Computed values

* cubic diamond (carbon), Al–B defect pair (Al_C–B_C), charge +1, spin 1/2, about Cs symmetry, nucleus: C with 4 C at 1.50 to 1.56 Å, 1.5 Å from the atom with the most spin, mean of 2 alike: HSE06 (remark: probably depends on the cell's size) principal ¹³C hyperfine coupling constant of smallest magnitude -0.11 MHz, ¹³C hyperfine tensor eigenvalue with the second-largest absolute value -10.4 MHz, principal ¹³C hyperfine coupling constant of largest magnitude -11.2 MHz, core-polarization contribution to the ¹³C isotropic hyperfine coupling constant -2.71 MHz
* 4H-silicon carbide in P63mc, hexagonal, Al–B defect pair (Al_Si–B_C), 4H polytype, charge -1, spin 1/2, on the hexagonal site of Si and the quasi-cubic site of C, about Cs symmetry, nucleus: C with 4 Si at 1.88 to 1.90 Å, 2.99 Å from the atom with the most spin: HSE06 principal ¹³C hyperfine coupling constant of smallest magnitude 10.7 MHz, ¹³C hyperfine tensor eigenvalue with the second-largest absolute value 11.0 MHz, principal ¹³C hyperfine coupling constant of largest magnitude 22.7 MHz, core-polarization contribution to the ¹³C isotropic hyperfine coupling constant -4.03 MHz